r²SCAN gives the (001) surface of TiCoSi in Pnma (6.9 Å film) a workfunction of 3.82 eV.
r²SCAN gives the (001) surface of CoP2 in P21/c (10.2 Å film) a workfunction of 5.21 eV.
PBE predicts that a (10-10) thin film of MoC (~8 Å thick) has a workfunction of 4.54 eV.
RPBE gives a (1 0 0)-oriented surface of D022 TaAl<sub>3</sub> (film 5.8 angstroms in thickness) a workfunction of 4.32 eV. When TaAl3 (phase not stated) is measured, the work function is 3 eV (1500 K, approximate).
r²SCAN gives a (10-10)-oriented surface of hcp Ag in No. 194 (film 9.9 angstroms in thickness) a workfunction of 4.39 eV. In experiments on Ag (Fm-3m), the work function is 4.7 eV (clean surface).
PBE gives the (11-20) surface of AgCoNiAl3 in P3m1 (4.2 Å film) a workfunction of 4.58 eV.
PBE predicts that a (10-10)-oriented surface of dhcp Cu (film 4.5 angstroms in thickness) has a workfunction of 4.70 eV. When Cu (Fm-3m) is measured, the work function is 4.5 eV (photoelectric).
LDA predicts that a 2D form of TaNbSe<sub>2</sub>Te<sub>2</sub> in No. 8 (1-layer-thick film) (remark: doubtful) has a workfunction of 5.29 eV.
PBEsol gives a (111) thin film of Ag<sub>3</sub>Zn (~9 Å thick) a workfunction of 4.71 eV.
PBE gives V substituting for Hf in a sheet of HfSTe (under +2% of biaxial strain in its plane, 8.33% V) a workfunction of 5.07 eV.
LDA predicts that a 2D form of SrZrTe<sub>6</sub> in No. 38 (2-layer slab) (remark: doubtful) has a workfunction of 4.53 eV.
PBEsol predicts that a (0 1 0)-oriented surface of Pt<sub>2</sub>AgCu<sub>4</sub>Al<sub>3</sub> in No. 8 (film 4.2 angstroms in thickness) has a workfunction of 4.53 eV.
PBE predicts that a (1 0 0)-oriented surface of YNi<sub>2</sub>Si<sub>2</sub> in No. 139 (film 3.9 angstroms in thickness) has a workfunction of 4.42 eV.
PBEsol gives a (1 0 0)-oriented surface of Sr<sub>2</sub>FeO<sub>3</sub>Cl in No. 129 (film 5.8 angstroms in thickness) (remark: not the ground state) a workfunction of 3.17 eV.
PBE predicts that the (110) surface of MgIn in P4/mmm (11.6 Å film) has a workfunction of 3.93 eV.
PBE+D3(BJ) gives Ge substituting for Bi in a sheet of SnBiSbSe4 (1 in 4) (remark: doubtful) a workfunction of 5.37 eV.